Computed values

DFT (r2SCAN) gives the oxygen vacancy complexed with SH in the vicinity of the SiO<sub>2</sub>/InGaZnO<sub>4</sub> interface (both amorphous, model 2) (0.5 Å into the amorphous InGaZnO4 from interface 1) (remark: one site in one model; includes a wider rearrangement of the stack; the passivant doesn't stay bonded at the defect; not checked against measurements) a binding energy (positive if bound) relative to a free SH radical (charge +1 before and after) of 4.63 eV.